With r²SCAN, we obtain for Li2Mg11Cd4Ge2Te18 (C222) a density ρ of 4.23 g cm⁻³, an energy relative to the most stable decomposition products of 54 meV/atom and a cohesive energy per atom of 2.83 eV/atom.
Calculations on Ni2GeTe (P3m1) with r²SCAN yield a density ρ of 7.59 g cm⁻³, an energy relative to the most stable decomposition products of 19 meV/atom, a cohesive energy per atom of 4.10 eV/atom and a DOS at the Fermi level of 0.44 per eV per atom.
Calculations on HfSb6SiTe12 (P3m1) with r2SCAN+rVV10 yield a density ρ of 6.24 g cm⁻³, an energy relative to the most stable decomposition products of 59 meV/atom and a cohesive energy per atom of 3.12 eV/atom.
With r²SCAN, we obtain for Ti3SnC (titanium tin carbide) (Pm-3m) a density ρ of 6.00 g cm⁻³, an energy relative to the most stable decomposition products of 63 meV/atom, a cohesive energy per atom of 5.63 eV/atom and a DOS at the Fermi level of 0.73 per eV per atom.
With r²SCAN, we obtain for intermetallic Zr2ReAl3 (P63/mmc) a density ρ of 7.15 g cm⁻³, an energy relative to the most stable decomposition products of 10 meV/atom, a cohesive energy per atom of 5.52 eV/atom and a DOS at the Fermi level of 0.35 per eV per atom.
Calculations on Y8P3S4 (C2/m) with r²SCAN yield a density ρ of 4.49 g cm⁻³, an energy relative to the most stable decomposition products of 17 meV/atom, a cohesive energy per atom of 5.67 eV/atom and a DOS at the Fermi level of 0.36 per eV per atom.
Calculations on NaCaGeTeSe2 (C2/m) with r2SCAN+rVV10 yield a density ρ of 4.16 g cm⁻³, an energy relative to the most stable decomposition products of 34 meV/atom and a cohesive energy per atom of 3.73 eV/atom.
Calculations on PmCd2F7 (promethium cadmium fluoride) (P63/mmc) with r2SCAN+rVV10 yield a density ρ of 6.49 g cm⁻³ and an energy relative to the most stable decomposition products of 40 meV/atom.
With r²SCAN, we obtain for Ba2La2Si2O9 (P21/c) a density ρ of 5.04 g cm⁻³, an energy relative to the most stable decomposition products of 29 meV/atom and a cohesive energy per atom of 6.53 eV/atom.
With r2SCAN+rVV10, we obtain for Sc3Hf4N8 (scandium hafnium nitride) (R-3m) (spin-unpolarized) a density ρ of 9.08 g cm⁻³, a cohesive energy per atom of 7.21 eV/atom and a DOS at the Fermi level of 0.13 per eV per atom.
Calculations on Li3Ba3Sm2ScO9 (C2/c) with r2SCAN+rVV10 yield a density ρ of 5.90 g cm⁻³ and an energy relative to the most stable decomposition products of 18 meV/atom.
Calculations on SrIn2P2 (strontium indium phosphide) (P63/mmc) with r2SCAN+rVV10 yield a density ρ of 4.83 g cm⁻³, an energy relative to the most stable decomposition products of -72 meV/atom and a cohesive energy per atom of 3.65 eV/atom.